Relaxed structures from a DFT study of AlH3(N(CH3)3) adsorbed on Al-terminated Al3Ti(110) precovered with 10.0 Cl per nm²

They can include metastable forms and reference structures, such as a clean host or a free molecule. Learned potentials proposed many of the starting structures, and made any amorphous part.

A slab (Al67C3Cl14H12NTi18), relaxed in rev-vdW-DF2 with the first 48 atoms held:
115
Lattice="10.842 0 0 -2.7105 12.9145 0 0 0 30" pbc="T T F"
Al 1.355 2.152 6
Al 4.066 2.152 6
Al 6.776 2.152 6
Al 9.487 2.152 6
Al -1.355 6.457 6
Al 1.355 6.457 6
Al 4.066 6.457 6
Al 6.776 6.457 6
Al -1.355 10.762 6
Al 1.355 10.762 6
Al 4.066 10.762 6
Al 6.776 10.762 6
Al 0 0 7.355
Ti 2.711 0 7.355
Al 5.421 0 7.355
Ti 8.132 0 7.355
Ti 0 4.305 7.355
Al 2.71 4.305 7.355
Ti 5.421 4.305 7.355
Al 8.132 4.305 7.355
Al 0 8.61 7.355
Ti 2.711 8.61 7.355
Al 5.421 8.61 7.355
Ti 8.131 8.61 7.355
Al 1.355 2.152 8.71
Al 4.066 2.152 8.71
Al 6.776 2.152 8.71
Al 9.487 2.152 8.71
Al -1.355 6.457 8.71
Al 1.355 6.457 8.71
Al 4.066 6.457 8.71
Al 6.776 6.457 8.71
Al -1.355 10.762 8.71
Al 1.355 10.762 8.71
Al 4.066 10.762 8.71
Al 6.776 10.762 8.71
Ti 0 0 10.066
Al 2.711 0 10.066
Ti 5.421 0 10.066
Al 8.132 0 10.066
Al 0 4.305 10.066
Ti 2.71 4.305 10.066
Al 5.421 4.305 10.066
Ti 8.132 4.305 10.066
Ti 0 8.61 10.066
Al 2.711 8.61 10.066
Ti 5.421 8.61 10.066
Al 8.131 8.61 10.066
Al 4.082 2.156 11.411
Al 4.02 6.448 11.357
Al -1.342 6.483 11.376
Al 1.35 6.46 11.435
Al 6.757 6.469 11.365
Al -1.381 10.779 11.382
Al 6.743 10.766 11.383
Al 1.388 2.147 11.493
Al 6.761 2.15 11.461
Al 9.459 2.154 11.499
Al 1.352 10.75 11.463
Al 4.061 10.746 11.519
Ti 0.032 4.359 12.725
Ti 2.68 8.607 12.728
Ti 8.066 8.595 12.722
Al -0.151 8.67 12.71
Ti 5.414 4.318 12.769
Al 2.715 4.413 12.79
Al 8.143 4.445 12.793
Al 5.363 8.626 12.844
Ti -0.015 12.833 12.845
Al 2.686 12.879 12.826
Ti 5.409 12.889 12.868
Al 8.102 12.853 12.869
Al 3.78 2.173 14.028
Al -1.19 6.383 14.042
Al 4.113 6.498 13.988
Al 6.772 6.489 14.033
Al 7.28 2.245 14.098
Al -1.395 10.633 14.108
Al 6.64 10.711 14.073
H 7.825 8.178 14.444
Cl -0.045 2.783 14.57
Cl 1.148 8.123 14.587
Al 1.519 1.023 14.89
Cl 5.471 3.427 15.15
Al 1.16 5.151 15.085
Al 4.177 12.157 15.078
Al 1.017 12.035 15.166
Al 9.146 0.667 15.325
Cl 2.975 10.296 15.427
H -1.234 7.134 15.624
H -1.347 9.76 15.7
Cl 3.202 6.097 16.044
Al 8.497 8.388 16.056
Cl 2.678 2.563 16.192
Cl 5.288 0.495 16.281
Cl 8.256 2.636 16.263
Cl 6.982 6.425 16.323
Cl 6.635 9.71 16.325
Cl 0.176 0.363 16.63
Cl 0.333 4.918 17.094
Cl 5.337 12.389 17.093
Cl 0.236 11.603 17.183
H 0.147 9.159 17.444
H 0.093 7.363 17.586
C -0.237 8.312 18.021
N -1.733 8.351 18.043
H -1.879 10.473 18.179
H 8.962 6.248 18.339
C 8.641 7.175 18.829
C 8.674 9.588 18.757
H 7.548 7.193 18.912
H 7.586 9.572 18.889
H 0.137 8.385 19.055
H -1.677 9.621 19.743
H 9.084 7.225 19.837

A slab (Al67C3Cl14H12NTi18), relaxed in rev-vdW-DF2 with the first 48 atoms held:
115
Lattice="10.842 0 0 -2.7105 12.9145 0 0 0 30" pbc="T T F"
Al 1.355 2.152 6
Al 4.066 2.152 6
Al 6.776 2.152 6
Al 9.487 2.152 6
Al -1.355 6.457 6
Al 1.355 6.457 6
Al 4.066 6.457 6
Al 6.776 6.457 6
Al -1.355 10.762 6
Al 1.355 10.762 6
Al 4.066 10.762 6
Al 6.776 10.762 6
Al 0 0 7.355
Ti 2.711 0 7.355
Al 5.421 0 7.355
Ti 8.132 0 7.355
Ti 0 4.305 7.355
Al 2.71 4.305 7.355
Ti 5.421 4.305 7.355
Al 8.132 4.305 7.355
Al 0 8.61 7.355
Ti 2.711 8.61 7.355
Al 5.421 8.61 7.355
Ti 8.131 8.61 7.355
Al 1.355 2.152 8.71
Al 4.066 2.152 8.71
Al 6.776 2.152 8.71
Al 9.487 2.152 8.71
Al -1.355 6.457 8.71
Al 1.355 6.457 8.71
Al 4.066 6.457 8.71
Al 6.776 6.457 8.71
Al -1.355 10.762 8.71
Al 1.355 10.762 8.71
Al 4.066 10.762 8.71
Al 6.776 10.762 8.71
Ti 0 0 10.066
Al 2.711 0 10.066
Ti 5.421 0 10.066
Al 8.132 0 10.066
Al 0 4.305 10.066
Ti 2.71 4.305 10.066
Al 5.421 4.305 10.066
Ti 8.132 4.305 10.066
Ti 0 8.61 10.066
Al 2.711 8.61 10.066
Ti 5.421 8.61 10.066
Al 8.131 8.61 10.066
Al 4.076 2.128 11.389
Al 6.779 2.108 11.423
Al 6.778 6.444 11.359
Al -1.335 6.483 11.406
Al 1.367 6.482 11.412
Al -1.363 10.794 11.366
Al 6.764 10.789 11.37
Al 9.473 2.147 11.473
Al 1.389 2.178 11.504
Al 4.082 6.444 11.465
Al 1.345 10.738 11.508
Al 4.044 10.754 11.483
Ti 5.427 4.253 12.711
Ti 0.053 4.392 12.714
Al -0.107 8.623 12.739
Ti 2.709 8.559 12.68
Al 5.542 8.643 12.709
Ti 2.689 0.011 12.822
Al 8.149 4.336 12.816
Ti 8.131 8.61 12.803
Al 2.674 12.822 12.812
Ti 5.399 12.874 12.815
Al 8.097 12.911 12.846
Al 2.717 4.483 12.851
Al 4.009 2.249 14.044
Al 6.867 6.358 13.984
Al -1.242 10.799 14.016
Al 6.761 10.788 14.047
Al 6.826 2.248 14.135
Al -1.182 6.343 14.1
Cl -0.221 2.798 14.512
H 7.646 8.12 14.488
Cl 1.211 8.206 14.6
Cl 4.281 8.435 14.574
Al 1.501 1.175 14.855
Al 4.654 5.141 14.934
Al 4.293 11.929 14.912
Al 8.973 0.881 15.229
Al 1.119 4.87 15.227
Al 0.985 12.339 15.178
H -1.348 7.215 15.648
Al 8.776 8.822 15.728
H -1.04 10.216 15.675
Cl 2.604 10.791 15.908
Cl 5.182 1.407 15.986
Cl 8.01 2.852 16.127
Cl 2.365 2.867 16.227
Cl 3.064 5.942 16.309
Cl 6.399 6.181 16.291
Cl 6.805 9.912 16.326
Cl -0.02 0.479 16.529
Cl 5.058 12.585 16.98
Cl 0.007 4.994 17.115
H 0.233 7.654 17.267
Cl 0.219 12.448 17.256
H 0.406 9.445 17.403
C -0.065 8.548 17.825
N -1.548 8.702 17.775
H 8.929 6.609 17.879
H -1.549 10.815 18.045
C 8.663 7.522 18.424
H 7.574 7.652 18.43
C -1.902 9.917 18.564
H 7.856 9.97 18.703
H 0.252 8.434 18.874
H 9.026 7.44 19.462
H -1.411 9.852 19.549

A slab (Al67C3Cl14H12NTi18), relaxed in rev-vdW-DF2 with the first 48 atoms held:
115
Lattice="10.842 0 0 -2.7105 12.9145 0 0 0 30" pbc="T T F"
Al 1.355 2.152 6
Al 4.066 2.152 6
Al 6.776 2.152 6
Al 9.487 2.152 6
Al -1.355 6.457 6
Al 1.355 6.457 6
Al 4.066 6.457 6
Al 6.776 6.457 6
Al -1.355 10.762 6
Al 1.355 10.762 6
Al 4.066 10.762 6
Al 6.776 10.762 6
Al 0 0 7.355
Ti 2.711 0 7.355
Al 5.421 0 7.355
Ti 8.132 0 7.355
Ti 0 4.305 7.355
Al 2.71 4.305 7.355
Ti 5.421 4.305 7.355
Al 8.132 4.305 7.355
Al 0 8.61 7.355
Ti 2.711 8.61 7.355
Al 5.421 8.61 7.355
Ti 8.131 8.61 7.355
Al 1.355 2.152 8.71
Al 4.066 2.152 8.71
Al 6.776 2.152 8.71
Al 9.487 2.152 8.71
Al -1.355 6.457 8.71
Al 1.355 6.457 8.71
Al 4.066 6.457 8.71
Al 6.776 6.457 8.71
Al -1.355 10.762 8.71
Al 1.355 10.762 8.71
Al 4.066 10.762 8.71
Al 6.776 10.762 8.71
Ti 0 0 10.066
Al 2.711 0 10.066
Ti 5.421 0 10.066
Al 8.132 0 10.066
Al 0 4.305 10.066
Ti 2.71 4.305 10.066
Al 5.421 4.305 10.066
Ti 8.132 4.305 10.066
Ti 0 8.61 10.066
Al 2.711 8.61 10.066
Ti 5.421 8.61 10.066
Al 8.131 8.61 10.066
Al 4.088 2.123 11.368
Al 6.802 2.131 11.353
Al -1.323 6.484 11.403
Al 1.389 6.456 11.441
Al 6.792 10.747 11.387
Al -1.379 10.774 11.413
Al 1.363 2.163 11.476
Al 9.497 2.152 11.493
Al 4.08 6.444 11.483
Al 6.814 6.45 11.507
Al 1.329 10.784 11.466
Al 4.082 10.751 11.477
Al 2.881 4.186 12.709
Ti 2.716 8.619 12.733
Al -0.033 8.66 12.705
Ti 5.385 12.891 12.719
Al 5.39 0.038 12.789
Ti 2.681 0.074 12.85
Ti 5.509 4.246 12.781
Al 8.232 4.219 12.788
Ti 0.062 4.33 12.807
Al 5.386 8.55 12.812
Ti 8.132 8.61 12.802
Al 8.106 12.853 12.8
H 4.23 5.503 13.173
Al 6.842 2.152 14.029
Al 6.381 10.712 13.996
Al 4.051 2.173 14.084
Al -0.99 10.771 14.051
Al 9.45 6.415 14.161
Al 1.34 6.939 14.168
Al 6.802 6.063 14.336
Cl 2.606 10.175 14.658
Cl 1.738 4.751 14.767
Al 9.154 0.904 14.851
Cl -0.227 2.724 14.9
Al 4.192 11.97 14.871
Al 1.093 12.113 15.047
Al 1.507 0.926 15.105
Al 3.793 7.598 15.186
Cl 8.142 9.703 15.2
Al 4.747 4.442 15.447
H 3.838 2.93 15.639
H 3.849 5.887 15.553
Cl 6.008 7.55 15.932
Cl -0.02 7.226 15.977
Cl 8.293 5.375 16.065
Cl 7.745 2.12 16.269
Cl -0.022 10.714 16.423
Cl 5.321 10.709 16.355
Cl 7.752 12.872 16.418
Cl 2.702 12.744 16.541
Cl 2.308 1.289 17.132
Cl 3.03 8.135 17.176
H 2.671 3.755 17.442
H 4.723 2.273 17.566
N 4.7 4.403 17.588
H 2.896 5.54 17.605
C 3.248 4.552 17.923
C 5.17 3.098 18.128
H 6.261 3.054 18.063
H 6.494 5.455 18.054
H 4.999 6.448 18.09
C 5.433 5.473 18.325
H 3.129 4.463 19.016
H 4.868 3.016 19.185
H 5.326 5.285 19.406

A slab (Al67C3Cl14H12NTi18), relaxed in rev-vdW-DF2 with the first 48 atoms held:
115
Lattice="10.842 0 0 -2.7105 12.9145 0 0 0 30" pbc="T T F"
Al 1.355 2.152 6
Al 4.066 2.152 6
Al 6.776 2.152 6
Al 9.487 2.152 6
Al -1.355 6.457 6
Al 1.355 6.457 6
Al 4.066 6.457 6
Al 6.776 6.457 6
Al -1.355 10.762 6
Al 1.355 10.762 6
Al 4.066 10.762 6
Al 6.776 10.762 6
Al 0 0 7.355
Ti 2.711 0 7.355
Al 5.421 0 7.355
Ti 8.132 0 7.355
Ti 0 4.305 7.355
Al 2.71 4.305 7.355
Ti 5.421 4.305 7.355
Al 8.132 4.305 7.355
Al 0 8.61 7.355
Ti 2.711 8.61 7.355
Al 5.421 8.61 7.355
Ti 8.131 8.61 7.355
Al 1.355 2.152 8.71
Al 4.066 2.152 8.71
Al 6.776 2.152 8.71
Al 9.487 2.152 8.71
Al -1.355 6.457 8.71
Al 1.355 6.457 8.71
Al 4.066 6.457 8.71
Al 6.776 6.457 8.71
Al -1.355 10.762 8.71
Al 1.355 10.762 8.71
Al 4.066 10.762 8.71
Al 6.776 10.762 8.71
Ti 0 0 10.066
Al 2.711 0 10.066
Ti 5.421 0 10.066
Al 8.132 0 10.066
Al 0 4.305 10.066
Ti 2.71 4.305 10.066
Al 5.421 4.305 10.066
Ti 8.132 4.305 10.066
Ti 0 8.61 10.066
Al 2.711 8.61 10.066
Ti 5.421 8.61 10.066
Al 8.131 8.61 10.066
Al 4.089 2.172 11.392
Al 6.763 2.17 11.416
Al 4.07 6.433 11.424
Al -1.361 6.484 11.423
Al 1.354 6.458 11.404
Al 6.776 6.456 11.442
Al -1.373 10.742 11.409
Al 6.794 10.743 11.409
Al 1.376 2.159 11.489
Al 9.474 2.154 11.49
Al 1.336 10.757 11.492
Al 4.079 10.759 11.485
Ti 2.711 0.005 12.792
Al 5.417 0.076 12.79
Ti -0.002 4.338 12.765
Ti 5.419 4.319 12.803
Al 8.132 4.341 12.782
Al 2.703 4.386 12.777
Al 0.004 8.535 12.782
Ti 2.709 8.579 12.767
Al 5.419 8.573 12.777
Ti 8.131 8.597 12.802
Al 8.142 12.84 12.794
Ti 5.421 12.908 12.77
Al 3.706 2.209 13.989
Al -0.974 10.71 14.034
Al 6.444 10.726 14.047
Al 7.112 2.189 14.066
Al 9.49 6.358 14.245
Al 1.352 6.46 14.225
Al 4.052 6.561 14.249
Al 6.767 6.462 14.263
Cl 0.029 2.98 14.812
Cl 2.707 9.932 14.816
Al 9.325 0.91 14.899
Al 4.22 11.961 14.903
Al 1.537 0.947 14.965
Al 1.187 12.014 14.953
Cl 5.353 3.272 15.259
Cl 8.159 9.635 15.254
Cl 2.726 5.562 15.951
Cl 8.095 5.571 15.993
Cl -0.022 7.325 15.969
Cl 5.426 7.365 15.994
Cl 8.093 2.15 16.331
Cl 5.439 10.791 16.396
Cl 10.793 0.126 16.489
Cl 0.011 10.828 16.456
Cl 2.741 12.79 16.489
Cl 2.679 2.016 16.555
H -0.782 4.302 17.485
H 0.926 4.422 18.022
H 0.043 2.863 18.155
C -0.052 3.954 18.227
H 7.564 4.144 18.84
H 9.439 6.125 18.94
H 0.295 6.28 19.504
H 8.871 1.875 19.63
N -0.526 4.312 19.584
C -0.674 5.784 19.686
Al 8.495 3.414 19.938
H 1.44 4.293 20.41
H 0.541 2.742 20.51
C 0.453 3.833 20.588
H -1.037 6.041 20.689
H 8.262 3.83 21.473
H 0.098 4.093 21.592

A slab (Al67C3Cl14H12NTi18), relaxed in rev-vdW-DF2 with the first 48 atoms held:
115
Lattice="10.842 0 0 -2.7105 12.9145 0 0 0 30" pbc="T T F"
Al 1.355 2.152 6
Al 4.066 2.152 6
Al 6.776 2.152 6
Al 9.487 2.152 6
Al -1.355 6.457 6
Al 1.355 6.457 6
Al 4.066 6.457 6
Al 6.776 6.457 6
Al -1.355 10.762 6
Al 1.355 10.762 6
Al 4.066 10.762 6
Al 6.776 10.762 6
Al 0 0 7.355
Ti 2.711 0 7.355
Al 5.421 0 7.355
Ti 8.132 0 7.355
Ti 0 4.305 7.355
Al 2.71 4.305 7.355
Ti 5.421 4.305 7.355
Al 8.132 4.305 7.355
Al 0 8.61 7.355
Ti 2.711 8.61 7.355
Al 5.421 8.61 7.355
Ti 8.131 8.61 7.355
Al 1.355 2.152 8.71
Al 4.066 2.152 8.71
Al 6.776 2.152 8.71
Al 9.487 2.152 8.71
Al -1.355 6.457 8.71
Al 1.355 6.457 8.71
Al 4.066 6.457 8.71
Al 6.776 6.457 8.71
Al -1.355 10.762 8.71
Al 1.355 10.762 8.71
Al 4.066 10.762 8.71
Al 6.776 10.762 8.71
Ti 0 0 10.066
Al 2.711 0 10.066
Ti 5.421 0 10.066
Al 8.132 0 10.066
Al 0 4.305 10.066
Ti 2.71 4.305 10.066
Al 5.421 4.305 10.066
Ti 8.132 4.305 10.066
Ti 0 8.61 10.066
Al 2.711 8.61 10.066
Ti 5.421 8.61 10.066
Al 8.131 8.61 10.066
Al 1.371 6.451 11.337
Al 4.088 2.168 11.408
Al 4.064 6.423 11.371
Al -1.353 6.492 11.387
Al 6.765 6.459 11.368
Al -1.381 10.741 11.419
Al 1.375 2.146 11.472
Al 6.767 2.16 11.456
Al 9.46 2.175 11.521
Al 4.087 10.746 11.505
Al 1.33 10.766 11.464
Al 6.782 10.758 11.463
Ti 0.028 4.362 12.711
Ti 2.693 8.568 12.717
Ti 2.701 0 12.763
Ti 5.445 4.303 12.785
Al 2.765 4.413 12.784
Al 8.17 4.498 12.798
Al 5.381 8.424 12.758
Al -0.051 8.5 12.841
Ti 8.097 8.605 12.786
Al 5.44 -0.001 12.857
Ti 8.123 0 12.915
Al 10.808 0.002 12.859
Al 3.857 2.144 14.04
Al 1.33 6.432 13.996
Al 7.366 2.278 14.052
Al 6.818 6.482 14.082
Al 6.141 10.63 14.063
Al -1.188 10.773 14.056
Al -1.335 6.452 14.214
Al 4.091 6.456 14.207
Cl 0.426 3.206 14.724
Cl 2.28 9.709 14.709
Al 1.576 1.108 14.846
Al 1.114 11.809 14.84
Cl 5.581 3.232 15.209
Cl 7.928 9.665 15.205
Al 9.238 0.768 15.294
Al 4.29 12.177 15.31
Cl 8.55 2.905 16.017
Cl 2.48 6.237 15.979
Cl 4.969 10.057 16.03
Cl 5.801 6.67 16.088
Cl 2.934 2.253 16.327
Cl -0.259 10.638 16.299
Cl -1.282 6.546 16.399
Cl 0.276 0.385 16.577
Cl 2.396 12.525 16.572
Cl 8.112 0.025 17.223
H 2.421 9.348 17.71
H 0.717 7.261 18.305
H 0.049 9.465 18.967
H 4.037 7.745 19.237
Al 3.037 9.006 19.155
H 1.745 6.27 19.38
C 0.935 7.009 19.35
H 0.028 6.586 19.816
C 0.278 9.242 20.017
N 1.363 8.233 20.07
H 3.346 10.268 20.108
H -0.628 8.859 20.516
H 0.614 10.16 20.515
H 2.492 7.171 21.505
C 1.677 7.906 21.479
H 0.79 7.489 21.984
H 2.001 8.817 21.997

A slab (Al66Cl14Ti18), relaxed in rev-vdW-DF2 with the first 48 atoms held:
98
Lattice="10.842 0 0 -2.7105 12.9145 0 0 0 30" pbc="T T F"
Al 1.355 2.152 6
Al 4.066 2.152 6
Al 6.776 2.152 6
Al 9.487 2.152 6
Al -1.355 6.457 6
Al 1.355 6.457 6
Al 4.066 6.457 6
Al 6.776 6.457 6
Al -1.355 10.762 6
Al 1.355 10.762 6
Al 4.066 10.762 6
Al 6.776 10.762 6
Al 0 0 7.355
Ti 2.711 0 7.355
Al 5.421 0 7.355
Ti 8.132 0 7.355
Ti 0 4.305 7.355
Al 2.71 4.305 7.355
Ti 5.421 4.305 7.355
Al 8.132 4.305 7.355
Al 0 8.61 7.355
Ti 2.711 8.61 7.355
Al 5.421 8.61 7.355
Ti 8.131 8.61 7.355
Al 1.355 2.152 8.71
Al 4.066 2.152 8.71
Al 6.776 2.152 8.71
Al 9.487 2.152 8.71
Al -1.355 6.457 8.71
Al 1.355 6.457 8.71
Al 4.066 6.457 8.71
Al 6.776 6.457 8.71
Al -1.355 10.762 8.71
Al 1.355 10.762 8.71
Al 4.066 10.762 8.71
Al 6.776 10.762 8.71
Ti 0 0 10.066
Al 2.711 0 10.066
Ti 5.421 0 10.066
Al 8.132 0 10.066
Al 0 4.305 10.066
Ti 2.71 4.305 10.066
Al 5.421 4.305 10.066
Ti 8.132 4.305 10.066
Ti 0 8.61 10.066
Al 2.711 8.61 10.066
Ti 5.421 8.61 10.066
Al 8.131 8.61 10.066
Al 6.79 2.111 11.39
Al 9.469 2.137 11.443
Al 4.075 2.156 11.393
Al 6.806 6.4 11.359
Al -1.321 6.482 11.37
Al 1.388 6.49 11.426
Al 6.765 10.731 11.375
Al -1.368 10.801 11.383
Al 1.364 2.189 11.457
Al 4.081 6.437 11.52
Al 1.34 10.766 11.525
Al 4.038 10.761 11.48
Ti 0.04 4.39 12.648
Al 5.558 8.465 12.723
Ti 2.734 8.605 12.689
Al 0.012 0.012 12.833
Ti 2.703 0.136 12.784
Ti 5.456 4.23 12.758
Al 2.722 4.303 12.839
Al 8.143 4.328 12.806
Al -0.101 8.588 12.796
Ti 5.415 12.835 12.796
Ti 8.156 8.573 12.88
Al 2.704 12.888 12.854
Al 6.851 10.839 13.937
Al -1.109 10.906 14.023
Al 6.947 2.135 14.055
Al 4.177 2.187 14.112
Al -1.27 6.345 14.062
Al 6.865 6.354 14.06
Cl -0.487 2.93 14.501
Cl 1.278 8.415 14.61
Al 1.423 1.536 14.69
Cl 4.323 8.887 14.66
Al 4.303 11.514 14.757
Al 1.142 5.053 15.045
Al 4.647 5.14 14.991
Al 0.912 12.403 15.147
Al 8.931 0.58 15.296
Cl 7.541 9.354 15.472
Cl 2.974 6.169 16.139
Cl 2.509 11.026 16.078
Cl 7.698 2.347 16.29
Cl -0.603 10.95 16.305
Cl 1.884 3.268 16.375
Cl -0.504 6.04 16.357
Cl 6.277 6.14 16.369
Cl 0.043 0.607 16.49
Cl 4.338 1.205 16.489
Cl 5.408 11.915 16.838
